Simulation summary

[PBEsol on r²SCAN+rVV10 geometries] a free-standing (001) film of 6 cation layers cut from monoclinic (P21/c) Hf0.5Zr0.5O2, Hf and Zr in alternate planes, 2×1 cell, bare, doped with 1 Y for Hf and 1 interstitial H per 53 Å² cell, dopants in the outermost cation layer at the face with the lower vacuum level before doping (remark: the same calculation in r2SCAN+rVV10 missed its lab check): segregation energy from the film's middle (negative if favorable) = -1.642 eV per Y
[PBEsol on r²SCAN+rVV10 geometries] polar o-phase (Pca21) HfO₂ (111) film with 6 layers of metal ions and vacuum on both sides, c-axis polarization, 1×2 cell (90 Å²) containing 1 O vacancy and 2 Y in place of Hf, the dopants in the outermost cation plane on the P− side, with 2 OH⁻ adsorbed on P+ and 2 H⁺ on P− (remark: the same calculation in r2SCAN+rVV10 missed its lab check): segregation energy from the film's middle (negative if favorable) = -1.183 eV per Y
[PBEsol on r²SCAN+rVV10 geometries] a free-standing (101) film of 6 cation layers cut from anatase (I41/amd) TiO2, 2×1 cell, bare, doped with 1 Y for Ti and 1 interstitial H per 39 Å² cell, dopants in the second cation layer (remark: the same calculation in r2SCAN+rVV10 missed its lab check): segregation energy from the film's middle (negative if favorable) = -0.080 eV per Y